elementary step COH* → CO* + H* at the Hf/N-terminated (100) surface of HfN by rev-vdW-DF2 (remark: not checked against measurements) → reaction energy for separately adsorbed reactants and products -1.41 eV
α-cristobalite SiO2(101) at a hydroxyl coverage of 4.9 nm⁻² (one OH per silanol Si), reaction Zn-O-H* + SiH(NMe2)3 → Zn-O-SiH(NMe2)2* + HNMe2 (next cycle's ligand exchange; following O-H* + ZnMe2 → O-ZnMe* + CH4 and then O-ZnMe* + H2O → O-Zn(OH)* + CH4; the grafted Zn is bonded to one O and one OH of the surface), 1.63 nm² surface cell by HSE06-D3(BJ)//r2SCAN+rVV10 (remark: not checked against measurements; the by-product is still bonded; the reference surface relaxed to a lower form) → energy of reaction with all products still adsorbed, relative to the isolated reactants -0.66 eV, ΔE_des (gaseous product) -0.05 eV
the reaction CH3CH2OH* → CH3CH2O* + H* on Mo(110) precovered with 5.3 I per nm², 1.12 nm² cell by RPBE//rev-vdW-DF2 (remark: not checked against measurements; the layer rearranges into a higher form than its reference, and a lower one may exist) → reaction energy for separately adsorbed reactants and products -0.54 eV
chlorine-terminated m-HfO2(-111) with a Cl surface density of 9.2 nm⁻², ligand transfer Cl* + Si(CH3)3(NMe2) → NMe2* + SiCl(CH3)3, which hands NMe2 to a top Hf atom (originally bonded to 4 O and 3 Cl), surface unit cell of 1.31 nm² by rev-vdW-DF2//r2SCAN+rVV10 (remark: not checked against measurements; a far lower form of the product probably exists; includes the strain of a crowded layer) → energy of the adsorbed products relative to the separated reactants, before desorption 0.86 eV